Computed values

Pd3PbO6 (Cmmm, orthorhombic)
functional: r2SCAN meta-GGA
shear elastic modulus: 45 GPa
elastic modulus (E): 125 GPa

BaTa6O16 (Amm2)
functional: r²SCANh
net spin moment: 0.00 μB/atom

PbPo (Fm-3m)
functional: r²SCAN+rVV10
bulk modulus B_0: 42 GPa

Cu3Ti2 (P4/nmm, tetragonal), double counting: fixed, kelvin: 600, wavelength: 1550
functional: r²SCAN+DMFT at 600 K with a fixed double counting
energy gap of the paramagnetic phase in the DMFT optical-response calculation: 0.0 eV
DMFT reflectance at 1550 nm: 59 %
α_DMFT(λ = 1550 nm): 28.9 per μm
conductivity spectral weight from 0 to 0.5 eV in DMFT, normalised to its band-theory value: 94 %
α_sol (flat metal surface, DMFT): 45 %
T_vis of a 10 nm metal film from DMFT: 24 %

Mo7Ta (C2/m, monoclinic)
functional: r2SCAN meta-GGA
cell volume per atom: 15.9 A^3/atom

KAsO3 (P212121), (001) surface
functional: r2SCAN meta-GGA
E_surf: 0.15 J m-2

ZrNbNi6 (P-6m2)
functional: revTPSS
net spin moment: 0.00 μB/atom

SnAgSc (Ima2, orthorhombic)
functional: r2SCAN meta-GGA
net spin moment: 0.00 μB/atom

orthorhombic SrSnO3 (Pnma)
functional: DD-RSH-CAM with spin-orbit coupling
calculated smallest vertical gap relative to the band gap E_g, both from DD-RSH-CAM: 0.03 eV

D024 TiPd3 (P63/mmc)
functional: r2SCAN meta-GGA
calculated energy band gap: 0.00 eV

SnAl4O8 (C2/m, monoclinic)
functional: HSE06 hybrid DFT
calculated smallest direct gap: 5.55 eV
bandgap calculated with spin–orbit coupling (SOC): 5.47 eV

Nb-1212 (NbCu2GdSr2O8) (I4/mcm, tetragonal)
functional: r²SCAN+U
density ρ: 6.49 g/cm^3
ΔE vs. competing phases: 5 meV per atom

Zr9Hf3O4 (R32, rhombohedral)
functional: r2SCAN meta-GGA
shear elastic modulus: 71 GPa
elastic modulus (E): 182 GPa

Hf9W4S (P63/mmc)
functional: r2SCAN meta-GGA
cell volume per atom: 19.9 A^3/atom

silicon(IV) sulfide (P21/c, monoclinic)
functional: optB86b-vdW
calculated energy band gap: 2.92 eV

LaGaTe2 (P21/m)
functional: HSE06 hybrid DFT
calculated energy band gap: 1.55 eV